DFT results

r2SCAN+rVV10 gives wurtzite Al0.75Sc0.25N with O on 6.25% of the anion sites and compensating vacancies on 2.08% of the cation sites ((0001) film at -1% biaxial strain, one quasi-random Al35Sc12N45O3 cell) a cell volume normalised by the number of cation sites of 22.23 Å^3, a c/a lattice parameter ratio of 1.583, a u<sub>avg</sub> (wurtzite internal parameter) of 0.3889 and a mean in-plane stress (tensile positive) of -3.6 GPa.
r2SCAN+rVV10 gives polar orthorhombic HfO<sub>2</sub> (space group 29) with a cation-site Ce fraction of 6.25% ((111) film at +3% biaxial strain, one quasi-random Hf30Ce2O64 cell, uniform polarization reversal with the polar and spacer layers swapping roles) an average volume per cation in the transition-state structure of 36.05 Å^3 and a computed VBM–CBM gap (at the transition state) of 2.4 eV.
r2SCAN+rVV10 predicts that Yb-doped tetragonal (P42/nmc) ZrO<sub>2</sub> with Yb on 18.8% of cation sites and compensating vacancies on 4.69% of O sites (stress-free, one quasi-random Zr26Yb6O61 cell) (remark: nearer to cubic than to tetragonal) has a cell volume normalised by the number of cation sites of 33.74 Å^3.
r2SCAN+rVV10 predicts that tetragonal (P42/nmc) ZrO2 with La on 6.25% of the cation sites and H on 3.12% of the anion sites (stress-free, one quasi-random Zr30La2O62H2 cell) has a cell volume normalised by the number of cation sites of 34.23 Å^3.
r2SCAN+rVV10 gives polar orthorhombic (Pca21) Hf0.5Zr0.5O2 ((111) film at -1% biaxial strain, one quasi-random Hf16Zr16O64 cell) a cell volume normalised by the number of cation sites of 33.11 Å^3, a mean anion polar displacement (fluorite reference) of 0.294 Å and a mean in-plane stress (tensile positive) of -4.1 GPa.
r2SCAN+rVV10 gives ZrO<sub>2</sub> + 6.25 at.% Gd (cation basis), orthorhombic Pbca, antipolar, with 1.56% of O sites empty to balance the dopant charge (clamped to the polar phase's (001) plane at -3% biaxial strain, in its own lowest orientation, one quasi-random Zr30Gd2O63 cell) a cell volume normalised by the number of cation sites of 33.64 Å^3 and a mean in-plane stress (tensile positive) of -3.8 GPa.
r2SCAN+rVV10 gives polar orthorhombic (Pca21) HfO2 with Gd on 12.5% of the cation sites and compensating vacancies on 3.12% of the O sites ((001) film at 0% biaxial strain, one quasi-random Hf28Gd4O62 cell) a cell volume normalised by the number of cation sites of 34.07 Å^3, a mean anion polar displacement (fluorite reference) of 0.246 Å and a mean in-plane stress (tensile positive) of 0.0 GPa.
r2SCAN+rVV10 gives magnesium- and hafnium-codoped wurtzite GaN, with 16.7% and 16.7% of cation sites occupied, respectively (stress-free, one quasi-random Ga32Mg8Hf8N48 cell) a cell volume normalised by the number of cation sites of 24.24 Å^3, a c/a lattice parameter ratio of 1.589 and a u<sub>avg</sub> (wurtzite internal parameter) of 0.3832.
r2SCAN+rVV10 gives GaN in the flat-layer P6_3/mmc-type hexagonal structure (planarity imposed), 33.3% of cation sites occupied by Y (clamped to the wurtzite phase's (0001) plane at +3% biaxial strain, one quasi-random Ga32Y16N48 cell) a cell volume normalised by the number of cation sites of 25.88 Å^3, a c/a lattice parameter ratio of 1.395 and a mean in-plane stress (tensile positive) of -3.0 GPa.
r2SCAN+rVV10 gives polar orthorhombic ZrO<sub>2</sub> (space group 29) with a cation-site Ti fraction of 6.25% ((111) film at -2% biaxial strain, one quasi-random Zr30Ti2O64 cell, lowest unconstrained path found for polarization reversal in 32 formula units) an average volume per cation in the transition-state structure of 33.41 Å^3 and a computed VBM–CBM gap (at the transition state) of 3.6 eV.
r2SCAN+rVV10 gives Ti-doped t-HfO<sub>2</sub> (P42/nmc, 6.25% Ti on cation sites) (clamped to the polar phase's (111) plane at -2% biaxial strain, in its own lowest orientation, one quasi-random Hf30Ti2O64 cell) (remark: the tetragonal cell is distorted, and is tetragonal only on average) a cell volume normalised by the number of cation sites of 33.72 Å^3 and a mean in-plane stress (tensile positive) of 2.6 GPa.
r2SCAN+rVV10 predicts that Ce-doped antipolar orthorhombic ZrO<sub>2</sub> (Pbca, 6.25% cation substitution, dopants filling neighboring cation planes one after another, planes normal to the polar-phase b axis) (stress-free, Zr30Ce2O64 cell) has a cell volume normalised by the number of cation sites of 34.11 Å^3.
r2SCAN+rVV10 predicts that beryllium- and titanium-codoped wurtzite AlN, with 16.7% and 16.7% of cation sites occupied, respectively (stress-free, one quasi-random Al32Be8Ti8N48 cell) has a cell volume normalised by the number of cation sites of 20.42 Å^3, a c/a lattice parameter ratio of 1.567 and a u<sub>avg</sub> (wurtzite internal parameter) of 0.3869.
r2SCAN+rVV10 predicts that polar orthorhombic (Pca21) Hf0.5Zr0.5O2 with Si on 6.25% of the cation sites ((111) film at 0% biaxial strain, one quasi-random Hf15Zr15Si2O64 cell) has a cell volume normalised by the number of cation sites of 33.43 Å^3, a mean anion polar displacement (fluorite reference) of 0.221 Å and a mean in-plane stress (tensile positive) of -0.7 GPa.
r2SCAN+rVV10 predicts that polar Pca2₁ ZrO<sub>2</sub> with cation-site fractions of 12.5% Y and 12.5% Ta (stress-free, one quasi-random Zr24Y4Ta4O64 cell, lowest unconstrained path found for polarization reversal in 32 formula units) has an average volume per cation in the transition-state structure of 34.42 Å^3 and a computed VBM–CBM gap (at the transition state) of 4.2 eV.
r2SCAN+rVV10 gives zinc blende GaN co-doped with 4.17% Mg and 2.08% Nb on the cation sites (stress-free, one quasi-random Ga45Mg2NbN48 cell) a cell volume normalised by the number of cation sites of 22.87 Å^3.
r2SCAN+rVV10 predicts that Sc-doped polar orthorhombic Hf<sub>0.5</sub>Zr<sub>0.5</sub>O<sub>2</sub> (Pca2₁) with Sc on 6.25% of cation sites and charge-compensating vacancies on 1.56% of O sites (stress-free, one quasi-random Hf15Zr15Sc2O63 cell, lowest unconstrained path found for polarization reversal in 32 formula units) has an average volume per cation in the transition-state structure of 33.42 Å^3 and a computed VBM–CBM gap (at the transition state) of 4.3 eV.
r2SCAN+rVV10 gives Pr-doped tetragonal (P42/nmc) ZrO<sub>2</sub> with Pr on 6.25% of cation sites and compensating vacancies on 1.56% of O sites (stress-free, one quasi-random Zr30Pr2O63 cell) a cell volume normalised by the number of cation sites of 34.12 Å^3.
r2SCAN+rVV10 gives magnesium- and silicon-codoped wurtzite AlN, with 16.7% and 16.7% of cation sites occupied, respectively ((0001) film at +3% biaxial strain, one quasi-random Al32Mg8Si8N48 cell) a cell volume normalised by the number of cation sites of 21.79 Å^3, a c/a lattice parameter ratio of 1.522, a u<sub>avg</sub> (wurtzite internal parameter) of 0.3908 and a mean in-plane stress (tensile positive) of 11.6 GPa.
r2SCAN+rVV10 predicts that polar orthorhombic HfO<sub>2</sub> (space group 29) with a cation-site Zr fraction of 25% (stress-free, one quasi-random Hf24Zr8O64 cell, uniform polarization reversal with oxygen crossing the cation planes, through Pbcm) has an average volume per cation in the transition-state structure of 32.45 Å^3 and a computed VBM–CBM gap (at the transition state) of 4.8 eV.
r2SCAN+rVV10 gives co-substituted orthorhombic Hf<sub>0.5</sub>Zr<sub>0.5</sub>O<sub>2</sub> (space group Pbcn, No. 60) with 6.25% Ga occupancy of the cation sites and 3.12% F occupancy of the anion sites (stress-free, one quasi-random Hf15Zr15Ga2O62F2 cell) a cell volume normalised by the number of cation sites of 36.23 Å^3.
r2SCAN+rVV10 gives polar orthorhombic HfO<sub>2</sub> (space group 29) with a cation-site Zr fraction of 75% (stress-free, one quasi-random Zr24Hf8O64 cell, lowest unconstrained path found for polarization reversal in 32 formula units) an average volume per cation in the transition-state structure of 33.78 Å^3 and a computed VBM–CBM gap (at the transition state) of 4.8 eV.
r2SCAN+rVV10 gives polar orthorhombic ZrO<sub>2</sub> (space group 29) with a cation-site Ge fraction of 6.25% ((111) film at 0% biaxial strain, one quasi-random Zr30Ge2O64 cell, lowest unconstrained path found for polarization reversal in 32 formula units) an average volume per cation in the transition-state structure of 33.88 Å^3 and a computed VBM–CBM gap (at the transition state) of 4.5 eV.
r2SCAN+rVV10 predicts that polar orthorhombic (Pca21) Hf0.5Zr0.5O2 with Ce on 6.25% of the cation sites ((001) film at -3% biaxial strain, one quasi-random Hf15Zr15Ce2O64 cell, lowest unconstrained path found for polarization reversal in 32 formula units) has an average volume per cation in the transition-state structure of 32.66 Å^3 and a computed VBM–CBM gap (at the transition state) of 2.5 eV.
r2SCAN+rVV10 predicts that calcium- and hafnium-codoped wurtzite GaN, with 16.7% and 16.7% of cation sites occupied, respectively (stress-free, one quasi-random Ga32Ca8Hf8N48 cell, uniform polarization reversal through the layered hexagonal structure) has an average volume per cation in the transition-state structure of 24.68 Å^3, an axial ratio c/a of the saddle-point configuration of 1.333 and a computed VBM–CBM gap (at the transition state) of 1.6 eV.
r2SCAN+rVV10 gives zinc blende AlN with B on 16.7% of the cation sites (stress-free, one quasi-random Al40B8N48 cell) a cell volume normalised by the number of cation sites of 19.14 Å^3.
r2SCAN+rVV10 gives Si:ZrO<sub>2</sub>, tetragonal P42/nmc, 6.25% cation-site substitution with 1.56% O-site vacancies that are not charge-compensated (stress-free, one quasi-random Zr30Si2O63 cell) a cell volume normalised by the number of cation sites of 33.21 Å^3.
r2SCAN+rVV10 gives layered hexagonal AlN, held flat (stress-free) a cell volume normalised by the number of cation sites of 19.37 Å^3 and a c/a lattice parameter ratio of 1.256.
r2SCAN+rVV10 gives Sc-doped polar orthorhombic ZrO<sub>2</sub> (Pca2₁) with Sc on 6.25% of cation sites and charge-compensating vacancies on 1.56% of O sites ((111) film at -1% biaxial strain, one quasi-random Zr30Sc2O63 cell) a cell volume normalised by the number of cation sites of 33.52 Å^3, a mean anion polar displacement (fluorite reference) of 0.279 Å and a mean in-plane stress (tensile positive) of -3.7 GPa.
r2SCAN+rVV10 predicts that layered hexagonal (held flat) Al0.75Sc0.25N with La on 8.33% of the cation sites (clamped to the wurtzite phase's (0001) plane at +1% biaxial strain, one quasi-random Al32Sc12La4N48 cell) has a cell volume normalised by the number of cation sites of 22.19 Å^3, a c/a lattice parameter ratio of 1.394 and a mean in-plane stress (tensile positive) of -18.1 GPa.
r2SCAN+rVV10 predicts that tetragonal (P42/nmc) HfO2 with La on 12.5% of the cation sites and compensating vacancies on 3.12% of the O sites (stress-free, one quasi-random Hf28La4O62 cell) (remark: the tetragonal cell is distorted, and is tetragonal only on average; nearer to cubic than to tetragonal) has a cell volume normalised by the number of cation sites of 34.22 Å^3.
r2SCAN+rVV10 gives zinc blende Al0.83Sc0.17N with Lu on 8.33% of the cation sites (stress-free, one quasi-random Al36Sc8Lu4N48 cell) a cell volume normalised by the number of cation sites of 22.91 Å^3.